First-principles data

| Compound | Space group | System | Method | Remark | Result |
|---|---|---|---|---|---|
| tetragonal ZnHfAsN | P4/nmm, no. 129 | - | r2SCAN meta-GGA | - | heat of formation -0.9 eV per atom |
| monoclinic V7FeAg7BaF48 | C2/m, no. 12 | - | r2SCANh | - | average volume per atom 14 Å^3/atom |
| orthorhombic CsSi27Sb3 | Pmma, no. 51 | - | r2SCAN meta-GGA | - | elongation of the Wulff polyhedron 1.05; particle flatness (Wulff model) 6.46; percentage of total facet area from the dominant form in the equilibrium morphology 78 %; weighted surface energy γ̄ (Wulff shape) 0.41 J/m2; energy of formation for a particle 5 nanometres in size 0.107 eV per atom; sphericity of the Wulff shape 0.54 |
| bixbyite-type Zr2ON2 | Ibca, no. 73 | - | r2SCAN meta-GGA | - | mass per unit volume 5.77 g/cm3; cohesive energy per atom 7.15 eV per atom |
| tetragonal TcO5P | P4/n, no. 85 | - | r2SCAN meta-GGA | - | heat of formation -1.9 eV per atom |
| triclinic Sn6AlIn11Zn5MnSb24 | P1, no. 1 | - | r2SCAN+rVV10 | - | mass per unit volume 5.61 g/cm3; decomposition energy (negative if stable) 18 meV per atom; cohesive energy per atom 2.89 eV per atom; DOS at the Fermi level 0.00 per eV per atom |
| orthorhombic ZrGe2Te4 | Cmmm, no. 65 | - | r2SCAN+rVV10 | - | average volume per atom 29 Å^3/atom |
| monoclinic hafnium ruthenium nitride Hf11RuN16 | P2, no. 3 | - | r2SCANh | - | average volume per atom 11 Å^3/atom |
| trigonal CdSb2O6 | P321, no. 150 | - | r2SCAN meta-GGA | - | G-modulus 65 GPa; Young's modulus 171 GPa |
| TlCuZn10S12 | Cm | - | r2SCANh | - | heat of formation -0.9 eV per atom |
| BaYCuSe3 | Cmcm | - | r2SCAN's bands and phonons, by Fröhlich's formula | - | dimensionless Fröhlich carrier–phonon coupling (greater of αe and αh, r²SCAN phonons) 1.7 |
| CsRbSiTe3 | P2/m | - | HSE06 hybrid DFT | - | calculated band gap Eg 1.7 eV |
| monoclinic vanadium oxide V3O7 | P2_1/c, no. 14 | - | HSE06 hybrid DFT | - | calculated direct gap Eg^dir 1.98 eV |
| cubic barium titanium niobium oxide Ba2TiNbO6 | Fm-3m, no. 225 | - | r2SCAN meta-GGA | - | heat of formation -3.3 eV per atom |
| orthorhombic lithium telluride LiTe (013) surface | Pmmn, no. 59 | - | r2SCAN+D4 | - | E_vac − EF 5.4 eV |
| orthorhombic calcium zinc oxide Ca2ZnO3 | Immm, no. 71 | - | r2SCAN meta-GGA | - | magnetization M 0.0 μ_B/atom |
| orthorhombic barium niobium oxide BaNb8O14 | Pbam, no. 55 | - | HSE06 hybrid DFT | - | calculated band gap Eg 0.9 eV |
| tetragonal sodium magnesium gallium telluride NaMg2GaTe4 | I-42m, no. 121 | - | r2SCAN+rVV10 | - | G-modulus 10 GPa; Young's modulus 26 GPa |
| rhombohedral lithium gold scandium iodide LiAuSc6I12 (3-1-21) surface | R-3, no. 148 | - | r2SCAN+rVV10 | - | surface energy γ 0.3 J/m2 |
| trigonal PtGe2Te2I2Cl2 | P-3m1, no. 164 | - | rev-vdW-DF2 | - | average volume per atom 29 Å^3/atom |
| rhombohedral lead titanium iridium oxide Pb4TiIr3O14 | R-3m, no. 166 | neutral missing O atom | r2SCAN meta-GGA | - | change in total cell magnetization due to one vacancy 0.00 Bohr magnetons |
| cubic molybdenum nitride Mo6N7 | Fm-3m, no. 225 | - | r2SCAN meta-GGA | - | G-modulus 209 GPa; Young's modulus 522 GPa |
| monoclinic Ga2MgCaLi2N4 | Pc, no. 7 | - | HSEsol | - | heat of formation -0.7 eV per atom |
| rhombohedral Li-Mg-Ni compound Li3Mg2Ni2 (20-25) surface | R-3m, no. 166 | spin polarisation off | r2SCAN meta-GGA | perhaps lowered by a distortion | surface energy γ 0.8 J/m2 |
| tetragonal titanium iron cobalt silicide Ti2Fe3Co8Si3 | P4/mmm, no. 123 | Cu as a dilute alloying solute | r2SCAN meta-GGA | - | enthalpy of dissolution per Cu atom -0.01 eV; enthalpy of solution of Cu at saturation -0.01 eV; relaxation volume of the Cu solute -3.8 Å3; excess of the dissolution enthalpy at saturation over its element-referenced value 0.00 eV |
| monoclinic Bi5Ag6Cs12ICl36 | C2/m, no. 12 | - | HSEsol | - | mass per unit volume 4.20 g/cm3; decomposition energy (negative if stable) 14 meV per atom |
| orthorhombic TaTi3O3N | Pmm2, no. 25 | - | r2SCAN meta-GGA | - | average volume per atom 11 Å^3/atom |
| NiPdGe | P63/mmc | (0001) surface, no spin | DFT (PBEsol) | perhaps lowered by a distortion | surface energy γ 1.4 J/m2 |
| monoclinic manganese germanide Mn7Ge4 | Cm, no. 8 | - | r2SCAN meta-GGA | - | mass per unit volume 6.75 g/cm3; decomposition energy (negative if stable) 75 meV per atom; cohesive energy per atom 3.58 eV per atom; DOS at the Fermi level 0.48 per eV per atom |
| cubic magnesium tin oxide Mg6SnO8 | Fm-3m, no. 225 | - | HSE06 hybrid DFT | - | average volume per atom 10 Å^3/atom |
| monoclinic VInTe2O8 | P2_1/c, no. 14 | - | r2SCAN+rVV10 | - | heat of formation -1.7 eV per atom |
| rhombohedral HfP2S6 | R3, no. 146 | - | HSE06+D3 | - | calculated band gap Eg 2.8 eV |